Simulation summary

## tetragonal Sr-Ag-In-Ga compound Sr2Ag3InGa4 in P-4m2, #115
DFT-r2SCAN results
elastic shear modulus: 25.1 GPa
Young's modulus E: 66.0 GPa
Poisson's ratio ν: 0.32
ρ_calc: 6.63 g cm⁻³
bulk modulus of elasticity: 59.6 GPa
AU: 0.35